| Compound | Space group | Case | Theory | Remark | Result |
|---|---|---|---|---|---|
| Si(100)-(2×1):H with H–Si–Si–H dimers | - | C atom (in C5H13AlO; bonded to 3 H and Al; one of 2 alike) of reacted AlMe2(OiPr) (inserted into a surface Si-Si bond), coverage = 0.85/nm2 | HSE06 ΔSCF on r2SCAN+rVV10 geometries | its lab check passed, but had no case like this; other products may be lower | core-level C 1s binding energy (from the vacuum level of the adsorbate-free surface, calibrated to one measured line) 287.91 eV |
| amorphous InGaZnO4 generated with a cooling rate of 3 K/ps | - | In atom (neighbours O at 2.05, 2.10, 2.14, 2.25 and 2.29 Å; H at 1.97 Å; nearest metal Ga at 2.96 Å; 1.97 Å from the defect) at an O vacancy holding two H (charge 0; as two H on metals; the missing O was bonded to 3 In and 1 Zn; nearest metals Zn at 1.9 Å, In at 2.2 Å, In at 2.2 Å, In at 2.3 Å and Ga at 3.1 Å) | LAK on r2SCAN geometries | such values missed their lab check, which had only other elements; a learned potential made the glass | quadrupole coupling C_Q of ¹¹⁵In -154 MHz; field-gradient asymmetry η 0.31 |
| adsorbed CH3C(C)CHC on Ru(0001) | - | - | rev-vdW-DF2 | this method missed its lab check | formation energy (against CH4(g) and H2(g)) 3.77 eV |
| amorphous phase of In-Ga-Zn-O with 10:1:1 cation stoichiometry | - | In atom (with a share of the trapped electrons; neighbours O at 2.12, 2.16, 2.18, 2.25 and 2.48 Å; nearest metal In at 2.74 Å; 5.03 Å from the defect) at interstitial H (charge -1; as a hydroxyl; nearest metals In at 2.6 Å, Zn at 2.6 Å, In at 2.7 Å, In at 2.8 Å and Zn at 2.9 Å) | HSE06 on r2SCAN geometries | such values missed their lab check, which had only other elements; a learned potential made the glass; it may ionize in a larger cell; metals trap two of the electrons, and in HSE06 such forms are almost never as stable as charge +1 | quadrupole coupling C_Q of ¹¹⁵In -196 MHz; field-gradient asymmetry η 0.76 |
| amorphous In-Ga-Zn oxide (In:Ga:Zn = 5:1:3) | - | O atom (bonded to 3 In and 1 Zn; 3.93 Å from the defect) at an O vacancy holding two H (charge 0; as two H on metals; the missing O was bonded to 2 In and 1 Zn; nearest metals In at 2.1 Å, In at 2.1 Å, Zn at 2.2 Å, In at 3.2 Å and Zn at 3.2 Å) | HSE06 on r2SCAN geometries | such values missed their lab check; a learned potential made the glass | quadrupole coupling C_Q of ¹⁷O 1.28 MHz |
| trimethyl(pyrrolidino)silane adsorbed on amorphous SiO2 with 2.1 OSiMe3 and 2.1 OH per nm² | - | associative (non-dissociative) adsorption at 0.69 nm⁻² | r2SCAN+rVV10 | one small patch, and a learned potential made the glass; the surface is metastable, as it has a lower form | net Bader charge on the adsorbate 0.01 e; vacuum level shift on adsorption 0.16 eV |
| a shorted capacitor of wurtzite Al0.67Sc0.33N (0001) between Pt(111) electrodes | - | 8 cation planes thick, ordered alloy with zigzag chains of the rarer cation, fcc Pt strained to fit the film, abrupt single-domain model, with 1/3 H added for each outermost cation at its top interface, polarized toward the top interface, at the interface that the polarization points away from | r2SCAN+rVV10 | not checked against measurements | areal density of contacts from the film's N to the electrode's Pt 10.9 per nm²; shortest length of contacts from the film's N to the electrode's Pt 2.09 Å; mean length of contacts from the film's N to the electrode's Pt 2.12 Å; areal density of contacts from the film's Sc to the electrode's Pt 14.5 per nm²; shortest length of contacts from the film's Sc to the electrode's Pt 2.66 Å; mean length of contacts from the film's Sc to the electrode's Pt 3.32 Å |
| In2O3 (bixbyite), (111) surface, no adsorbates | - | ligand transfer O* + BBr3 → O-BBr2* + Br*, which hands Br to a top In atom (originally bonded to 5 O), 1.78 nm² surface cell | r2SCAN+rVV10 | not checked against measurements; a higher saddle may lie on the way; the barrier may be largely the molecule's release from another site; the ligand ends on another atom; the saddle covers only a later part of the step | activation barrier (from the adsorbed state) 1.03 eV; transition-state energy (relative to the separated reactants) -1.87 eV |
| reaction Ni(CH2CHCH2)(Cp)* → Ni(CH2CHCH)(Cp)* + H* on Ni/Si-terminated NiSi(111) | - | - | harmonic transition-state theory on rev-vdW-DF2 | this method missed its lab check on barriers | log10 of the forward rate constant in s⁻¹ (200 °C) 1.3; log10 of the forward rate constant in s⁻¹ (300 °C) 3.4; log10 of the forward rate constant in s⁻¹ (400 °C) 4.8; log10 of the backward rate constant in s⁻¹ (300 °C, per site at unit coverages) -11.5; log10 of the reaction probability per collision from the gas (300 °C) 0.0 |
| gaseous Rh(OMe)⁻ | - | anion of: methoxorhodium | ωB97M-V//ωB97X-D3(BJ) | a ground state's spin is unsure; spin-contaminated | ground-state spin multiplicity 2 |
| ligand substitution [Fe(H2O)6]²⁺ + C3H3N2⁻ ⇄ [Fe(C3H4N2)(OH)(H2O)4]⁺ + H2O in aqueous medium | - | ligand, in any protonation state: imidazole | r2SCAN-D4/SMD//B3LYP-D4 with 12 explicit outer waters | the same calculation in ωB97M-V/SMD missed its lab check; the method's mean absolute error on like measurements is 1.9 log units | log10 of the binding constant at 25 °C 12.2 |
| an adlayer of atomic N on Cu(111) | - | 0.9 nm² cell | rev-vdW-DF2 | the surface itself rearranges | mean formation energy per adsorbate (4.4 per nm², against N2(g)) 0.91 eV; mean formation energy per adsorbate (6.7 per nm², against N2(g)) 0.97 eV |
| aqueous cleavage of the Si-O bond of Si(CH=CH2)(OH)2-OSiH3 (a cluster model of a low-k film or a silane's monolayer) by H3PO4 | - | 3 additional explicit water molecules, 1 M etchant, associative mechanism | ωB97M-V/SMD//B3LYP-D4 | this method missed its lab check | electronic energy of the product complex relative to the separated reactants -44.2 kJ/mol |
| hydroxylated α-Al2O3(0001), with 15.3 bridging OH per nm² | - | band of the antisymmetric C-H stretch of CH3 bonded to O (one mode per cell) at the reacting site after the step O-H* + Hf(MeCp)2Me(OMe) → O-Hf(MeCp)2(OMe)* + CH4, 1.4 nm² cell | rev-vdW-DF2 | not checked against measurements; the product may have lower forms | infrared intensity (per cell, field normal to the surface) 16 km/mol |
| Pd5B2 | C2/c | r2SCAN-optimized geometry with lattice parameters b < c < a | r2SCAN with spin–orbit coupling | - | mean Fermi velocity 5.41 ×10⁵ m/s |
| bare (100) face of TiN | - | reaction [C5H4N]* + MoF6 → F* + [C5H4N]MoF5* at a full inhibitor layer of pyridine (bound by pyridine → C5H4N* + ½ H2; 4.5 per nm²), 10 Pa gas pressure, 1.78 nm² cell | transition-state theory on rev-vdW-DF2//r2SCAN+rVV10 | not checked against measurements; each molecule is taken to wait as the bound ion; from a constrained structure, not a true saddle; its electronic state is in doubt; the adsorbed precursor is ionized, so this holds only at about one per cell; the top may be a constrained point on the way into the layer; with estimated vibrations | log10 of the rate constant of the reaction from the adsorbed state in s⁻¹ (400 °C) -9.2 |
| gaseous SnH2F | - | name: fluorodihydridotin | binary-encounter-Bethe (BEB) theory on Hartree-Fock orbitals with an ωB97M-V threshold | not checked against measurements | total electron-impact ionization cross section at 70 eV 5.35 Å²; total electron-impact ionization cross section at 100 eV 5.18 Å²; total electron-impact ionization cross section at 200 eV 4.12 Å²; total electron-impact ionization cross section at 500 eV 2.45 Å²; total electron-impact ionization cross section at 1000 eV 1.49 Å² |
| oxygen interstitial solute in the (103)[010] symmetric tilt grain boundary of WSi2 with the C11b structure | - | 1 solute atom per 1.00 nm² | RPBE | not checked against measurements | Rice-Wang change in the work of separation per solute atom (negative if embrittling) (solute left where the cleavage finds it) -3.33 eV |
| β-Ga2O3 | C2/m | N on O's site, charge 0, spin 1/2, on the O site with 3 Ga at a mean 1.87 Å, about Cs symmetry, nucleus: Ga with 6 O at 1.94 to 2.09 Å, 3.47 Å from the atom with the most spin | DD-PBE0 on HSE06 geometries | - | quadrupole coupling eQVzz/h of ⁶⁹Ga 10.4 MHz; net spin on the atom (in its Voronoi cell) -0.001 electrons |
| V_Hf on the Hf/Si-terminated (001) surface of FeB-type HfSi | - | unreconstructed surface, lowest-energy termination | r2SCAN | this method missed its lab check on pure metals' adatoms; uses lower magnetic states in which it wasn't relaxed; this ideal face wouldn't be stable in equilibrium | migration barrier (along [010]) 1.91 eV; activation energy of diffusion, formation plus migration (along [010], stoichiometric crystal at 300 °C) 2.62 eV |
| the gas-phase silylation Ru(CH3)Cp(CO)2 + Si2H6 → Ru(SiH3)Cp(CO)2 + SiH3CH3 | - | - | PBE0-D3(BJ)//ωB97X-D3(BJ) | not checked against measurements | reaction enthalpy at 298 K -123.2 kJ/mol |
| 2H-WS2 | P63/mmc | Y on W's site | r2SCAN+rVV10 with HSE06 band edges | a charge may not be stable; less sure for a partly filled d or f shell; this method missed its lab check | transition level above valence band (-2/-3) 1.53 eV; transition level below conduction band (-2/-3) 0.05 eV |
| CH3NCH* → CH3* + HCN* on Si/Ti-terminated Ti5Si3(0001) | - | - | RPBE//rev-vdW-DF2 | its magnetic state may differ from rev-vdW-DF2's; the program warned about an electronic state | activation barrier from the adsorbed reactant 1.10 eV |
| Al | Fm-3m | pair of substitutional silicon (replacing aluminum) and interstitial hydrogen atoms, 108-site cell, d_pair = 3.29 Å, 3 host neighbors in common, CN(H–Al) = 6 | PBEsol on rescaled r2SCAN geometries | not checked against measurements; takes r2SCAN's k-mesh correction, which is too large for this functional | binding energy (positive if they attract) -0.074 eV |